{"formula": "AlGaP₂(11-20) surface", "sg": "No. 156", "case": "9.7 Å thick", "xc": "DFT (LDA)", "IP [eV]": 5.79}
{"formula": "O₄SiSn(010) surface", "sg": "No. 65", "case": "13.0 Å thick", "xc": "HSE06@PBE", "IP [eV]": 8.62}
{"formula": "strontium sulfide", "case": "(001)-oriented film, approx. thickness 12 Å, Mg instead of the outermost Sr", "xc": "DFT (PBEsol)", "IP [eV]": 5.83}
{"formula": "Mo₄S₃Se₅", "sg": "No. 8", "case": "2D slab, layer number N = 1", "xc": "PBE+D3(BJ)", "remark": "doubtful", "IP [eV]": 5.39}
{"formula": "CsF₆GeRb(110) surface", "sg": "No. 216", "case": "9.5 Å thick", "xc": "DFT (PBE)", "IP [eV]": 8.17}
{"formula": "zinc-blende gallium nitride(110) surface", "case": "4.9 Å thick", "xc": "DFT (r2SCAN)", "IP [eV]": 5.72, "experiment": "GaN (P63mc): ionisation energy 7.5 eV (p-type; sum of electron affinity and band gap)"}
{"formula": "zinc-blende indium nitride(110) surface", "case": "5.3 Å thick", "xc": "revPBE+D3(BJ)", "IP [eV]": 4.98}
{"formula": "AlGaN₂(11-20) surface", "sg": "No. 156", "case": "9.5 Å thick", "xc": "DFT (PBE)", "IP [eV]": 5.80}
{"formula": "AlAsIn₂Sb₂(11-20) surface", "sg": "No. 156", "case": "8.8 Å thick", "xc": "DFT (PBE)", "IP [eV]": 4.66}
{"formula": "RuSeTe(100) surface", "sg": "No. 31", "case": "9.9 Å thick", "xc": "RPBE", "IP [eV]": 4.58}
{"formula": "GeHfTe₄(110) surface", "sg": "No. 36", "case": "7.7 Å thick", "xc": "DFT (r2SCAN)", "IP [eV]": 4.94}
{"formula": "Cd₂MgO₆Zn₃(100) surface", "sg": "No. 5", "case": "15.2 Å thick", "xc": "hybrid DFT (HSE06)", "IP [eV]": 6.60}
{"formula": "SSeZr", "sg": "No. 164", "case": "2D slab, 4L", "xc": "PBE0@PBE", "IP [eV]": 6.64}
{"formula": "BiS₃Sb", "case": "2D slab", "xc": "HSE06@PBE", "remark": "doubtful", "IP [eV]": 6.05}
{"formula": "As₃Cs₆In(010) surface", "sg": "No. 11", "case": "12.9 Å thick", "xc": "DFT (PBE)", "IP [eV]": 1.86}
{"formula": "CuPt-ordered In2AsSb", "sg": "R3m", "case": "(11-20) surface, 4.5 Å film", "xc": "r2SCAN+D3(BJ)", "IP [eV]": 5.17}